{"formula": "N on Si's site with added H near the interface of nitrided SiO2 on Si(001)", "case": "at a depth of 7.6 Å in the Si from interface 1", "xc": "DFT-r2SCAN", "remark": "one site in one model; the passivant doesn't stay bonded at the defect; not checked against measurements", "binding energy (positive if bound) relative to interstitial H 8.6 Å into the Si (Fermi level at the VBM of Si) [eV]": 1.59, "binding energy (positive if bound) relative to interstitial H 8.6 Å into the Si (Fermi level at mid-gap of Si) [eV]": 2.06, "binding energy (positive if bound) relative to interstitial H 8.6 Å into the Si (Fermi level at the CBM of Si) [eV]": 1.98}